Calculated properties

## copper cluster (n = 5) on a bare GaAs(110) substrate, lowest-energy structure found, unreacted with the surface
DFT (PBEsol) results
remark: the same calculation in r2SCAN+rVV10 missed its lab check; may include a change of the surface itself; an atom lies within the surface; includes a change of depth between the clusters
ΔE of fission into supported clusters of size 3 and 2: 0.98 eV